Computed values

r2SCANh run on GaTh3N5 (space group P4/ncc) (remark: without LO-TO splitting) finished: highest optical phonon frequency at Γ = 746 cm^-1
phonons at Γ and the response to a field (r2SCAN+rVV10) run on BiNSe2Th (space group P4/nmm, #129), temperature: 600, bands: hse06, carriers: electrons, doping: 19 finished: effective phonon energy for polar optical scattering = 21 meV
r2SCAN run on BaCsO4V (space group Pnma, #62) finished: ρ_calc = 4.97 g/cm^3, E_hull (compound itself excluded from the hull) = -16 meV atom⁻¹, energy of cohesion = 5.54 eV atom⁻¹
r2SCAN run on Bi12AlO20 (space group I23), (110) surface finished: specific surface energy = 0.50 J/m2
r2SCAN+U run on Li2O3V (space group C2/c, #15) finished: formation energy from the elements = -2.46 eV atom⁻¹
r2SCAN+rVV10 run on As2Ge (space group Pnma, #62) finished: bulk modulus K = 28 GPa
r2SCAN+rVV10 run on BrCaCl4NaSn (space group Cm, #8) finished: shear modulus μ = 8 GPa, Young's modulus = 21 GPa
anisotropic Eliashberg theory in PBEsol run on Nb7Zr (space group Im-3m, #229) finished: superconducting critical temperature T_c (anisotropic Migdal–Eliashberg) = 16.8 K